First-principles data

DFT (r2SCAN) predicts that orthorhombic IrLa3 in Cmcm has a shortest La–Ir distance of 2.92 angstrom.
DFT (r2SCAN) gives orthorhombic RuHoB2 in Pnma a nearest-neighbour spacing d(B–B) of 1.75 angstrom, a shortest Ru–B distance of 2.23 angstrom and a shortest Ho–B distance of 2.61 angstrom.